Calculated properties

a mean-field microkinetic model on r2SCAN+rVV10//rev-vdW-DF2 (worse than guessing on published processes) predicts that CoSi2 thermal ALD (Co(acac)3 → SiH4) on Co/Si-terminated CoSi2(110) (doses: 10 Pa for 2 s then 100 Pa for 10 s, with 5 s purges, acac: acetylacetonate) (remark: this model missed its lab check; the model has no sink for the precursor's carbon, so any that stays limits growth; no growth of CoSi2, with solid SiC favoured; that may be false, as this functional puts deposition too far uphill) has a net GPC (Co, 400 °C) of 0.00 atoms/nm² and a net GPC (Si, 400 °C) of 0.00 atoms/nm².